PBEsol predicts that the (100) surface of Pt2Ni3 in C2/m (7.5 Å film) has a net moment of 0.62 μB per atom. PBE gives PdCo in P-6m2, no. 187 a net moment of 1.13 μB per atom. Experimentally, PdCo (phase not stated) has a saturation moment per atom of 1.16 μB. PBE predicts that a (110)-oriented L10 PtCo surface in P4/mmm, no. 123 (11.3-Å-thick slab) has a net moment of 1.16 μB per atom. PBEsol gives the (0001) surface of CrSn2 in P6222 (7.4 Å film) a net moment of 1.07 μB per atom. PBEsol gives L11 CuNi (remark: doubtful) a net moment of 0.07 μB per atom. rev-vdW-DF2 gives a sheet of 1T-FeCl2 in P-3m1 (1 layer) a net moment of 1.33 μB per atom. PBE gives a film with its surfaces parallel to the (100) planes of Ni₃Pt₂Co (thickness ≈ 13 Å, indices referred to the ordered cell, Ru substituted for the outermost Pt) a net moment of 0.86 μB per atom. PBEsol gives ScNi4N5 in P4/mmm a net moment of 0.02 μB per atom. WC gives a (100)-oriented diiron arsenide surface in P4/nmm, no. 129 (7.1-Å-thick slab) a net moment of 1.41 μB per atom. r2SCAN gives a (11-20)-oriented CoNaOTe surface in R3m, no. 160 (9.8-Å-thick slab) (remark: doubtful: the cells may differ in a second way, such as a distortion that only some of them made, so their differences needn't come from the stated change) a net moment of 0.50 μB per atom. PW91 predicts that a (0001)-oriented Ir₂Co surface in P-3m1, no. 164 (6.4-Å-thick slab) (remark: doubtful) has a net moment of 0.86 μB per atom. r2SCAN predicts that MoWP2O10 in P4mm has a net moment of 0.10 μB per atom.